{"formula": "NbWS2Te2", "sg": "P3m1", "case": "+2.4% uniaxial strain along [1-100]", "xc": "PBEsol", "density of states N(E) averaged over approximately E_F ± 0.2 eV [states/eV per atom]": 0.639}
{"formula": "cubic ordered BaZr0.5Ti0.5O3", "sg": "Fm-3m, No. 225", "case": "at 7.5 GPa", "xc": "PET-MAD-S 1.6 (machine-learned potential)", "mean atomic volume [Å^3/atom]": 13.2}
{"formula": "hexagonal AlP", "sg": "P63mc, No. 186", "case": "on the lattice of AlAs", "xc": "PBE", "K_0 [GPa]": 47, "observed": "unstrained AlP (F-43m): bulk modulus = 95 GPa"}
{"formula": "hexagonal HgS", "sg": "P63mc, No. 186", "case": "started as P63mc (form 2)", "xc": "PBE", "remark": "doubtful: it includes the strain energy of another functional's geometry", "E_f [eV/atom]": -0.16, "observed": "HgS (phase not stated): formation enthalpy = -58.2 kJ/mol (298 K)"}
{"formula": "hexagonal WS2", "sg": "P63/mmc, No. 194", "case": "on the lattice of WSe2", "xc": "HSE06", "calculated bandgap energy [eV]": 1.12, "observed": "unstrained WS2 (P63/mmc): band gap = 1.35 eV (indirect, bulk)"}
{"formula": "orthorhombic TaMnGa2", "sg": "Cmmm, No. 65", "xc": "PET-OMat-S (machine-learned potential)", "mean atomic volume [Å^3/atom]": 15.6}
{"formula": "KLaZr2Se6", "sg": "P4/mmm", "case": "at 4.5 GPa", "xc": "PBEsol", "ΔV/V [%]": -5.927}
{"formula": "tetragonal ScHf3Al12", "sg": "P4mm, No. 99", "case": "-2% uniaxial strain along [001]", "xc": "PBEsol", "calculated bandgap energy [eV]": 0.00}
{"formula": "cubic VC", "xc": "rev-vdW-DF2", "density of states N(E) averaged over approximately E_F ± 0.2 eV [states/eV per atom]": 0.570, "avg. Fermi velocity v_F [10⁵ m/s]": 4.646}
{"formula": "orthorhombic AuInSn", "sg": "Amm2, No. 38", "case": "+2% uniaxial strain along [001]", "xc": "PBEsol", "density of states N(E) averaged over approximately E_F ± 0.4 eV [states/eV per atom]": 0.374, "energy relative to the unstrained structure [meV atom⁻¹]": 1.306, "uniaxial stress (+ tensile, − compressive) [GPa]": 1.121}
{"formula": "cubic K2AgCoF6", "sg": "Fm-3m, No. 225", "case": "-0.5% biaxial strain in the (001) plane", "xc": "PBE", "remark": "doubtful: the cells may differ in a second way, such as a distortion that only some of them made, so their differences needn't come from the stated change", "average nearest-neighbor distance ⟨d_NN⟩ [angstrom]": 2.201, "distance from silver to the closest atom in its first coordination shell [angstrom]": 2.304, "maximum first-shell bond length around silver [angstrom]": 2.323, "lattice strain Δd/d_0 of the (001) planes [%]": 0.419}
{"formula": "orthorhombic CdCoO2", "sg": "Pmc21, No. 26", "case": "spins alternating (100) planes", "xc": "PBEsol", "total magnetic moment per atom [μB per atom]": 0.00}